Al2SbAs (I-42d); DFT-HSE06; HSE06 hole complexity factor: 1.1; mh* in the lightest direction (HSE06): 0.45 mₑ; largest eigenvalue of the HSE06 hole effective mass tensor: 0.54 mₑ; smallest HSE06 direct gap between the top two valence bands near the band edge: 0.00 eV; assured Nv*K* for holes (HSE06): 1.1; assured hole DOS mass mdh calculated with the HSE06 hybrid functional: 0.53 mₑ
CaZn2As2 (P-3m1); DFT-HSE06; HSE06 hole complexity factor: 0.9; mh* in the lightest direction (HSE06): 0.28 mₑ; largest eigenvalue of the HSE06 hole effective mass tensor: 0.51 mₑ; smallest HSE06 direct gap between the top two valence bands near the band edge: 0.05 eV; assured Nv*K* for holes (HSE06): 0.9; assured hole DOS mass mdh calculated with the HSE06 hybrid functional: 0.31 mₑ